First-principles data

(100)-oriented ZrCoBC surface in P4/nmm, tetragonal, film 8.4 angstroms in thickness by vdW-DF3-opt1 -> work function 4.51 eV
HfZr$_2$TiTe$_8$ in P2/m, monoclinic, nanosheet, thickness 1 layer by rVV10 (remark: doubtful) -> work function 4.96 eV
lanthanum diantimonide (LaSb$_2$) in P4/nmm, tetragonal, (100) surface plane, film 4.5 angstroms in thickness by DFT (LDA) (remark: doubtful) -> work function 3.96 eV
TaMn in Pm-3m, (110) surface, 8.6 Å film by hybrid DFT (HSE06) -> work function 4.79 eV